DFT results

1. SiO2 α-quartz (0001) with 9.7 geminal Si–OH per nm², following replacement of 9.7 OH per nm² with F, one impact of a neutral 25 eV Ar atom, vertical incidence, aimed 0.1 Å from the highest Si, line passing 0.91 Å from an F at z = +1.3 Å and 0.10 Å from an Si at z = 0 (z up from the top), slab 0 K, depth below the host's top atom, negative above: r2SCAN molecular dynamics (remark: the total energy wasn't well conserved; one trajectory, not a mean) potential energy gained by the system at time 63.9 fs 14.31 eV, potential energy gained by the system at time 127.5 fs 13.37 eV, potential energy gained by the system at time 210.1 fs 11.42 eV, potential energy gained by the system at time 251.5 fs 9.25 eV, potential energy gained by the system at time 334.7 fs 7.00 eV, potential energy gained by the system at time 376.5 fs 6.03 eV